First-principles data

Within RPBE//rev-vdW-DF2, the (CH3)3CN elimination step Mo((CH3)3CN)(N(CH3)2)2* ⟶ Mo(N(CH3)2)2* + (CH3)3CN* on a Mo5Si3(110) slab with Si termination (remark: this method puts whole depositions too far uphill) is found to have an energy of reaction with all species adsorbed separately of -1.00 eV.

A Zn atom (bonded to 4 O; 3.64 Å from the defect) at an O vacancy holding one H (charge -1; as H on metal; the missing O was bonded to 1 In, 1 Ga and 1 Zn; nearest metals Zn at 1.5 Å, Ga at 1.8 Å, In at 2.0 Å, Ga at 2.7 Å and Zn at 3.5 Å) in amorphous 2:1:1 indium-gallium-zinc oxide was studied in HSE06 on r²SCAN geometries (remark: such values missed their lab check; a learned potential made the glass; the structure isn't a minimum in HSE06; it may ionize in a larger cell; metals trap two of the electrons, and in HSE06 such forms are almost never as stable as charge +1), where its C_Q (e²qQ/h) of ⁶⁷Zn equals 24.1 MHz.

perovskite-type BaZrO3 with 2 Gd and 1 vacancy, both on the Ba sublattice, per 8 formula units (lowest-energy configuration found, zero stress, Pmm2, pseudocubic axes a ≤ b ≤ c) was studied in DFT-PBEsol (remark: not checked against measurements; includes local shifts around the defects), where its mean polar off-centring of zirconium along the a axis equals 0.088 Å, its average polar shift of Zr in the b direction equals 0.000 Å and its mean polar off-centring of zirconium along the c axis equals 0.000 Å.

An O atom (bonded to 2 In and 2 Ga; 3.62 Å from the defect) at an O vacancy holding one H (charge +1; as H on metal; the missing O was bonded to 4 In; nearest metals In at 1.9 Å, In at 2.3 Å, In at 2.6 Å, In at 2.8 Å and In at 3.3 Å) in amorphous In-Ga-O with In:Ga = 3:1 was studied in DFT-r2SCAN (remark: such values missed their lab check; a learned potential made the glass), where its ¹⁷O quadrupole coupling constant (C_Q) equals -2.26 MHz and its EFG asymmetry parameter η equals 0.43.

Within r²SCAN+rVV10//rev-vdW-DF2, the reaction Ir(CH2CHCHCH2)(Cp)* → Ir(CH2CHCCH2)(Cp)* + H* on Ir(111) precovered with 7.4 O per nm² (1.61 nm² cell) (remark: the same calculation in rev-vdW-DF2 missed its lab check on clean surfaces' barriers; any barrier to entering the layer is left out) is found to have an apparent activation barrier, referenced to the gas-phase reactant of -0.90 eV.

an intermediate of the gas-phase ligand exchange ScCp3 + AlCl3 → ScCp2Cl + AlCpCl2 (singlet, with both the reactant and the product bonds) was studied in ωB97X-D3(BJ), where its molar entropy at 298 K and 1 bar referenced to the isolated reactants equals -172.6 J/(mol K) and its sum of Hirshfeld atomic charges Σq over the fragment from reactant 1 equals 0.21 e.

The Sb PKA in Sb2Te3 (tetradymite structure, PKA bonded to 6 Te, 140-atom supercell at 0 K, r2SCAN+rVV10 lattice, recoil along [-0.84 1 -0.16 -0.28], 14° from the nearest bond direction, impact parameter 0.8 Å with the Te atom 3.1 Å ahead, single trajectory at 10.9 eV recoil energy) was studied in r²SCAN molecular dynamics, where its distance between the recoiling atom and its original site 7.9 fs into the recoil equals 0.33 Å, its distance between the recoiling atom and its original site 10.64 fs into the recoil equals 0.44 Å, its distance between the recoiling atom and its original site 16.19 fs into the recoil equals 0.66 Å, its distance between the recoiling atom and its original site 25.08 fs into the recoil equals 0.99 Å, its distance between the recoiling atom and its original site 36.42 fs into the recoil equals 1.30 Å and its distance between the recoiling atom and its original site 53.99 fs into the recoil equals 1.48 Å.

Within DFT-PBEsol, non-polar orthorhombic (Pbcn) Hf0.5Zr0.5O2 with Mg on 3.12% of the cation sites and Ta on 6.25% of the cation sites (stress-free, one quasi-random Zr15Hf14Ta2MgO64 cell) (remark: not checked against measurements) is found to have a shortest pseudocubic lattice parameter of 4.926 Å, an intermediate edge length of the pseudocubic cell of 5.188 Å and a longest pseudocubic lattice constant of 5.687 Å.

Within ωB97M-V/C-PCM//B3LYP-D4, HF-induced Si–O scission of Si(NHSiH3)(OSiH3)(OH)-OSiH3 (SiON cluster model) in water (3 extra explicit H2O, [etchant] = 1 M, associative pathway) (remark: this method missed its lab check) is found to have a G_rel of the reactant complex (RC) at 25 °C, with the infinitely separated reactants set to zero of 22.0 kJ mol⁻¹.

A defect pair of a lithium interstitial and gold on a lattice site in diamond cubic Si [Fd-3m] (total spin moment of 1 μB in the -1 charge state and 0 μB in the -2 charge state) was studied in DFT-HSE06, where its double acceptor level (1−/2−) above Ev equals 1.12 eV and its double acceptor level (1−/2−) below Ec equals 0.02 eV.

Within r²SCAN+rVV10 with HSE06 band edges + a hydrogenic model with r²SCAN's band mass, a potassium interstitial in rock salt PbSe (under the most favourable growth conditions for the dopant, Δμ_K = -1.45 eV relative to the elemental phase) (remark: a lower state may be missing; not checked against measurements) is found to have a formation energy (charge 0, Fermi level at VBM) of 2.30 eV.

The reaction O-InMe2* → O-In(CH2)* + CH4 (hydrogen transfer between ligands; following O-H* + InMe3 → O-InMe2* + CH4; the grafted In is bonded to one O and one OH of the surface) on hydroxylated In2O3 (bixbyite) (111), 3.4 bridging OH/nm^2 (surface cell area 1.78 nm²) was studied in transition-state theory on RPBE//r²SCAN+rVV10 (remark: not checked against measurements; a spin crossing wasn't calculated; charge probably enters the slab's conduction band, so it's sensitive to the k-mesh and method; this method's largest rise lies between other states), where its log10(k/s⁻¹) at 100 °C equals -9.2, its log10(k/s⁻¹) at 200 °C equals -4.5, its log10(k/s⁻¹) at 300 °C equals -1.4 and its log10(k/s⁻¹) at 400 °C equals 0.8.

An In atom (bonded to 6 O; to 5 O without the defect; 2.79 Å from the defect) at interstitial H (charge -1; as a hydroxyl; nearest metals Zn at 2.4 Å, In at 2.7 Å, In at 2.8 Å, In at 2.8 Å and Ga at 3.4 Å) in amorphous 4:2:3 indium-gallium-zinc oxide was studied in DFT-r2SCAN (remark: not checked against measurements; a learned potential made the glass; it may ionize in a larger cell; metals trap two of the electrons, and in HSE06 such forms are almost never as stable as charge +1; includes a lasting rearrangement of the glass; without the cell's charged background, about 0.2 eV higher per unit of positive charge; with the core hole its sign may differ), where its In 1s binding energy shift in the initial-state approximation, relative to the In mean in the pristine film equals 0.28 eV and its initial-state indium 1s core-electron binding energy minus that of the same atom without the defect equals 0.10 eV.

a single Ag atom adsorbed at a close-packed step of Ta(110) was studied in transition-state theory on RPBE with PBEsol's prefactor (remark: the same calculation in r2SCAN+rVV10 missed its lab check on barriers), where its step-edge diffusion hop rate per path along the lower side of the step at 25 °C equals 1.8e+08 s⁻¹, its step-edge diffusion hop rate per path along the lower side of the step at 100 °C equals 1.1e+09 s⁻¹, its step-edge diffusion hop rate per path along the lower side of the step at 250 °C equals 9e+09 s⁻¹ and its step-edge diffusion hop rate per path along the lower side of the step at 400 °C equals 2.9e+10 s⁻¹.

Within DFT-r2SCAN, an In atom (bonded to 5 O; 2.90 Å from the defect) at an O vacancy (charge +2; the missing O was bonded to 2 In and 2 Zn; nearest metals Zn at 2.0 Å, In at 2.4 Å, Zn at 2.6 Å, In at 2.9 Å and Zn at 3.3 Å) in amorphous In-Zn-O with In:Zn = 1:5 (remark: not checked against measurements; a learned potential made the glass; without the cell's charged background, about 0.2 eV higher per unit of positive charge; with the core hole its sign may differ) is found to have an In 1s binding energy shift in the initial-state approximation, relative to the In mean in the pristine film of 0.51 eV and an initial-state indium 1s core-electron binding energy minus that of the same atom without the defect of 0.20 eV.

Within DFT-PBEsol, Ti substituting for Ni at the Σ5 (310)[001] symmetric tilt grain boundary in fluorite NiSi2 (one solute atom per 0.92 nm²) (remark: not checked against measurements; may depend strongly on the coverage; the fracture surfaces are metastable; the cut leaves faces that lie above the crystal's plain ones) is found to have an effect of solute on work of separation, per solute atom, Rice-Wang (positive = cohesion-enhancing, negative = embrittling), ground-state solute site on either fracture surface of -0.14 eV.

Si on Hf's site near the interface of monoclinic HfO2(001) on amorphous SiO2 (3.9 Å into the monoclinic HfO2 from interface 1, at a site bonded to 7 O) was studied in DFT-HSE06 (remark: one site in one model; this method missed its lab check), where its isotropic O-17 hyperfine coupling constant of the atom with the largest spin density, charge state +1 equals -62.0 MHz.

the reaction CH3CH2I* → CH3CHI* + H* on Rh(111) precovered with 1.9 acac per nm² (1.57 nm² cell, acac: acetylacetonate) was studied in r²SCAN+rVV10//rev-vdW-DF2 (remark: the same calculation in rev-vdW-DF2 missed its lab check on clean surfaces' barriers; the slab's lower magnetic state isn't used), where its forward barrier Ea,fwd, referenced to the adsorbed reactant equals 0.73 eV and its reverse activation barrier from the separately adsorbed products equals 0.76 eV.

Within r²SCAN+rVV10, an SnS-type monolayer of SnGeS2 (Ge and S above, Sn and S below) (coherent polarization switching at fixed lattice, s = path length over all atoms) (remark: not checked against measurements) is found to have an off-centre displacement of the metal atoms along the armchair axis at s = 1.49 Å of -0.31 Å, an off-centre displacement of the metal atoms along the armchair axis at s = 1.72 Å of -0.47 Å and an off-centre displacement of the metal atoms along the armchair axis at s = 1.95 Å of -0.58 Å.

Within rev-vdW-DF2, free-standing 2H-MoS2 monolayer with Zr at the S site (remark: a lower bound, as the guest's own compounds aren't counted; not checked against measurements) is found to have an E_f(q = 0), Mo-rich, μ_Zr = μ(hcp Zr) of 0.91 eV and an E_f(q = 0), S-rich, μ_Zr = μ(hcp Zr) of 2.24 eV.

Within DFT-r2SCAN, Co substituting for Al at the Σ5 (310)[001] symmetric tilt grain boundary in θ-CuAl2 (2.2 solute atoms/nm²) (remark: may include another fault beside the boundary) is found to have a smallest distance between an cobalt atom and any aluminum atom of 2.27 Å, a smallest distance between an cobalt atom and any copper atom of 2.56 Å and an expansion normal to the boundary relative to the clean boundary of -0.24 Å.

Within PBEsol ΔSCF on HSE06 geometries, an O atom (bonded to 2 Si at 1.61 to 1.68 Å with an angle of 134°; 3.3 Å from the defect's centre; 0.8 Å into the amorphous SiO2 from the interface) at a Si dangling bond (backed by three Si) (charge -1; 0.5 Å into the Si0.75Ge0.25 from the interface) in a stack of SiO2 on Si0.75Ge0.25(001) biaxially strained to the Si lattice constant (remark: atoms' shifts narrowly missed their lab check; one small model of the interface; the alloy is an ordered stand-in) is found to have an oxygen 1s binding energy minus its average over the interior of the amorphous SiO2 lacking the defect of -1.58 eV, an O 1s core-level shift in the initial-state approximation, relative to the average for atoms inside the amorphous SiO2 in the absence of the defect of -0.55 eV and a final-state contribution to the O 1s core-level shift relative to the mean line inside defect-free amorphous SiO2 of -1.03 eV.

Within rev-vdW-DF2, an ordered monolayer of the carboxylic acid C11H5F17O2 (R-COOH → RCOO* + ½ H2, R = 1H,1H,2H,2H-perfluorodecyl) on bare Ni(111) (2.4 molecules per nm², 1 per cell) is found to have a no. of gauche bonds in tails of 0 per cell, a mean count of surface attachment bonds of 2 per molecule and a mean d(O_mol–Ni_surf) of 1.94 Å.

Within r²SCAN+rVV10, Cl-covered InP(110) at a coverage of 1.4 Cl atoms/nm², starting from the clean surface (surface unit cell of 1.47 nm²) (remark: a rebuilt layer, which a real surface needn't reach) is found to have a mean Bader charge of added Cl bonded to 2 In of -0.62 e and a mean Cl-In bond length for added Cl bonded to 2 In of 2.560 Å.